Simulation summary

CdSe (F-43m) (in tension along [111], other stresses relaxed) was studied in r2SCAN, where its ΔV/V0 at 1% tensile strain equals 0.4 %, its ΔV/V0 at 2.5% tensile strain equals 0.9 %, its ΔV/V0 at 5% tensile strain equals 1.9 %, its ΔV/V0 at 7.5% tensile strain equals 3.0 %, its ΔV/V0 at 10% tensile strain equals 4.1 % and its ΔV/V0 at 12.5% tensile strain equals 5.5 %.
An ordered alloy with Y substituting for 1 of 16 Mo atoms in Mo (Im-3m) (Mo₁₅Y (Pm-3m), neutral cell, [100] uniaxial tension with lateral and shear stresses relaxed) was studied in r2SCAN, where its ΔV/V0 at 15% tensile strain equals 5.8 % and its ΔV/V0 at 17.5% tensile strain equals 6.2 %.
Within r2SCAN, an ordered alloy with Sn substituting for 1 of 8 Ga atoms in GaAs (F-43m) (charge-neutral Ga₇SnAs₈ cell with F-43m symmetry, under [111] uniaxial tensile stress, remaining stresses zero) is found to have a ΔV/V0 at 15% tensile strain of 9.7 %, a ΔV/V0 at 16.4% tensile strain of 11.0 %, a ΔV/V0 at 17.5% tensile strain of 11.9 %, a ΔV/V0 at 18.1% tensile strain of 12.5 %, a ΔV/V0 at 18.8% tensile strain of 13.1 % and a ΔV/V0 at 20% tensile strain of 14.2 %.
TiAl (P4/mmm) (L10 structure, in shear on (110) along [1-10], other stresses relaxed) was studied in r2SCAN (remark: run without spin, though a magnetic state lies lower at the highest stress), where its shear-induced dilatation at 1.4% shear strain equals 0.0 %, its shear-induced dilatation at 3.5% shear strain equals 0.0 %, its shear-induced dilatation at 7% shear strain equals 0.0 %, its shear-induced dilatation at 10.5% shear strain equals 0.0 %, its shear-induced dilatation at 14% shear strain equals 0.1 % and its shear-induced dilatation at 17.5% shear strain equals 0.2 %.
cubic SrF₂ (Fm-3m) (CaF2 prototype, tensile axis ∥ [111], all other σij = 0) was studied in r2SCAN, where its ΔV/V0 at 1% tensile strain equals 0.4 %, its ΔV/V0 at 2.5% tensile strain equals 1.0 %, its ΔV/V0 at 5% tensile strain equals 2.1 %, its ΔV/V0 at 7.5% tensile strain equals 3.2 %, its ΔV/V0 at 10% tensile strain equals 4.4 % and its ΔV/V0 at 12.5% tensile strain equals 5.8 %.
rhombohedral GeTe (R3m) (polar rhombohedral structure, in biaxial tension in (0001), equal strains in the plane, free along its normal) was studied in r2SCAN (remark: past the first instability in r2SCAN), where its relative volume change at 4% biaxial strain equals 4.0 %, its relative volume change at 6% biaxial strain equals 6.2 %, its relative volume change at 8% biaxial strain equals 8.4 %, its relative volume change at 10% biaxial strain equals 10.7 %, its relative volume change at 12% biaxial strain equals 12.8 % and its relative volume change at 14% biaxial strain equals 13.4 %.
Within r2SCAN, cubic Ru (Fm-3m) (under hydrostatic tension) (remark: run without spin, though a magnetic state lies lower at the highest stress; past the first instability in r2SCAN) is found to have a relative volume change at 16% mean linear strain of 56.1 % and a relative volume change at 18% mean linear strain of 64.3 %.
Within r2SCAN, ZnSe (F-43m) (in shear on (111) along [11-2], other stresses relaxed) is found to have a shear-induced dilatation at 42% shear strain of -5.1 %, a shear-induced dilatation at 45.5% shear strain of -5.9 %, a shear-induced dilatation at 49% shear strain of -6.6 %, a shear-induced dilatation at 52.5% shear strain of -7.5 %, a shear-induced dilatation at 56% shear strain of -8.4 % and a shear-induced dilatation at 59.5% shear strain of -9.4 %.
Within r2SCAN, cubic BaSnO₃ (Pm-3m) (cubic perovskite, uniaxial tensile stress along [111], all other stress components zero) (remark: past the first instability in r2SCAN) is found to have a ΔV/V0 at 27.5% tensile strain of 18.1 %, a ΔV/V0 at 30% tensile strain of 20.1 %, a ΔV/V0 at 32.5% tensile strain of 21.9 %, a ΔV/V0 at 35% tensile strain of 23.9 %, a ΔV/V0 at 37.5% tensile strain of 25.9 % and a ΔV/V0 at 40% tensile strain of 27.8 %.
Within r2SCAN, cubic CuBe (Pm-3m) (tensile loading in the [110] direction, uniaxial stress state) (remark: past the first instability in r2SCAN) is found to have a ΔV/V0 at 22.5% tensile strain of 15.8 % and a ΔV/V0 at 25% tensile strain of 17.5 %.
Within r2SCAN, hexagonal Si (P6₃/mmc) (hexagonal-diamond structure, in shear on (0001) along [2-1-10], other stresses relaxed) is found to have a shear-induced dilatation at 1.4% shear strain of 0.0 %, a shear-induced dilatation at 3.5% shear strain of 0.0 %, a shear-induced dilatation at 7% shear strain of -0.1 %, a shear-induced dilatation at 10.5% shear strain of -0.3 %, a shear-induced dilatation at 14% shear strain of -0.6 % and a shear-induced dilatation at 17.5% shear strain of -0.9 %.
hexagonal V₂AlC (P6₃/mmc) (MAX structure, stretched along [2-1-10] with every other stress component held at zero) was studied in r2SCAN (remark: run without spin, though a magnetic state lies lower at the highest stress; past the first instability in r2SCAN), where its ΔV/V0 at 20% tensile strain equals 10.5 %, its ΔV/V0 at 22.5% tensile strain equals 11.3 %, its ΔV/V0 at 25% tensile strain equals 12.1 % and its ΔV/V0 at 27.5% tensile strain equals 6.6 %.
Within r2SCAN, Pd (Fm-3m) (in tension along [111], other stresses relaxed) (remark: a lower, probably false magnetic state was set aside) is found to have a ΔV/V0 at 1% tensile strain of 0.3 %, a ΔV/V0 at 2.5% tensile strain of 0.8 %, a ΔV/V0 at 5% tensile strain of 1.9 % and a ΔV/V0 at 7.5% tensile strain of 3.2 %.